Mg₅CaSe₆ (space group #157) was studied in DFT-PBEsol (remark: doubtful: the cell and its end members may not have kept one structure), where its energy of mixing from MgSe and CaSe in the P63mc structure equals 31.75 meV/atom.
Within BLYP, MgCa₅Se₆ (space group #189) (remark: doubtful: it includes the strain energy of another functional's geometry) is found to have an energy of mixing from MgSe and CaSe in the P63mc structure of 25.72 meV/atom.
MgCaSe₂ (space group #38) was studied in DFT-r2SCAN (remark: doubtful: the cell and its end members may not have kept one structure), where its energy of mixing from MgSe and CaSe in the P63mc structure equals 49.94 meV/atom.